DFT results

harmonic transition-state theory on rev-vdW-DF2 run on reaction Cu(hfac)(cod)* + O* → Cu(hfac)* + cyclo[CH(O)CH2CH2CHCHCH2CH2CH]* on Cu(111), cod: 1,5-cyclooctadiene, hfac: hexafluoroacetylacetonate (remark: this method missed its lab check on barriers; the saddle is only one stage's, and another may be higher; the barrier may be far too high, as the path may not begin at the reactant's lowest pose; DFT didn't follow the whole path) finished: log10(k_f/s⁻¹) at 200 °C, per site at unit coverages = 0.2, log10(k_f/s⁻¹) at 300 °C, per site at unit coverages = 2.2, log10(k_f/s⁻¹) at 400 °C, per site at unit coverages = 3.7, 300 °C reverse rate constant per site at unit coverages, log10(k/s⁻¹) = 4.0
harmonic transition-state theory on r²SCAN+rVV10//rev-vdW-DF2 run on reaction Rh(EtCp)(chd)* → Rh(chd)* + (EtCp)* on Rh(211), chd: 1,3-cyclohexadiene (remark: the same calculation in rev-vdW-DF2 missed its lab check on barriers; an adsorbate's ring lies on the surface, and has nearly left its metal; DFT didn't follow the whole path; the saddle is mainly another motion than the bond's breaking; the slab's lower magnetic state isn't used) finished: decadic logarithm of the forward rate coefficient in s⁻¹ at 200 °C = 11.5, decadic logarithm of the forward rate coefficient in s⁻¹ at 300 °C = 11.8, decadic logarithm of the forward rate coefficient in s⁻¹ at 400 °C = 12.0
harmonic transition-state theory on RPBE//rev-vdW-DF2 run on conversion of adsorbed Ru(acac)3 into adsorbed Ru(CH₃C(O)CHC(CH₂)O)(acac)2 plus adsorbed H on Ru(0001) covered beforehand with 5.0 CH₃ per nm², 1.59 nm² cell, acac: acetylacetonate (remark: may be too fast, as any rise to the separated fragments isn't counted; the reactant is unbound in this method, so this means little) finished: decadic logarithm of the forward rate coefficient in s⁻¹ at 200 °C = 11.0, decadic logarithm of the forward rate coefficient in s⁻¹ at 300 °C = 11.4, decadic logarithm of the forward rate coefficient in s⁻¹ at 400 °C = 11.6
harmonic transition-state theory on r²SCAN+rVV10//rev-vdW-DF2 run on the reaction CH3CH(CH3)OH* → CH3CH(CH2)OH* + H* on Mo(110) precovered with 5.3 I per nm², 1.12 nm² cell (remark: the same calculation in rev-vdW-DF2 missed its lab check on clean surfaces' barriers; the barrier may be too high, as the path starts above the reactants' lowest state; may be too fast, as any rise to the separated fragments isn't counted) finished: decadic logarithm of the forward rate coefficient in s⁻¹ at 200 °C = 0.9, decadic logarithm of the forward rate coefficient in s⁻¹ at 300 °C = 2.9, decadic logarithm of the forward rate coefficient in s⁻¹ at 400 °C = 4.3, log10 of the unblocked reaction probability per gas-surface encounter at 300 °C (no blocking by the layer) = -6.8
harmonic transition-state theory on r²SCAN+rVV10//rev-vdW-DF2 run on the reaction CHCCCHO* + O* → CHCCCO* + OH* on Ir(100) (remark: the same calculation in rev-vdW-DF2 missed its lab check on barriers) finished: log10(k_f/s⁻¹) at 200 °C, per site at unit coverages = 0.5, log10(k_f/s⁻¹) at 300 °C, per site at unit coverages = 2.9, log10(k_f/s⁻¹) at 400 °C, per site at unit coverages = 4.6, 300 °C reverse rate constant per site at unit coverages, log10(k/s⁻¹) = 0.9
harmonic transition-state theory on RPBE//rev-vdW-DF2 run on RuAl(110), Al/Ru-terminated: CH₂C(C)C(C)CH₂* → 2 CH₂CC* finished: decadic logarithm of the forward rate coefficient in s⁻¹ at 200 °C = 4.2, decadic logarithm of the forward rate coefficient in s⁻¹ at 300 °C = 6.0, decadic logarithm of the forward rate coefficient in s⁻¹ at 400 °C = 7.2, 300 °C reverse rate constant per site at unit coverages, log10(k/s⁻¹) = 8.2
harmonic transition-state theory on optB88-vdW//rev-vdW-DF2 run on reaction Al(CH3)2Cl* → Al(CH3)2* + Cl* on Al-terminated θ-CuAl2(001) precovered with 8.2 Cl per nm², cell cross-section 1.46 nm^2 (remark: the same calculation in rev-vdW-DF2 missed its lab check on clean surfaces' barriers; the surface itself rearranges; the layer rearranges into a higher form than its reference, and a lower one may exist; only an estimate, as no saddle converged; may be too fast, as any rise to the separated fragments isn't counted) finished: decadic logarithm of the forward rate coefficient in s⁻¹ at 200 °C = -5.3, decadic logarithm of the forward rate coefficient in s⁻¹ at 300 °C = -2.6, decadic logarithm of the forward rate coefficient in s⁻¹ at 400 °C = -0.7, log10 of the unblocked reaction probability per gas-surface encounter at 300 °C (no blocking by the layer) = -14.5
harmonic transition-state theory on r²SCAN+rVV10//rev-vdW-DF2 run on the reaction NH3* + F* → NH2* + HF* on Si-terminated HfSi(210) (axes b < c < a) (remark: the same calculation in rev-vdW-DF2 missed its lab check on barriers) finished: log10(k_f/s⁻¹) at 200 °C, per site at unit coverages = -8.0, log10(k_f/s⁻¹) at 300 °C, per site at unit coverages = -4.6, log10(k_f/s⁻¹) at 400 °C, per site at unit coverages = -2.2, 300 °C reverse rate constant per site at unit coverages, log10(k/s⁻¹) = 10.2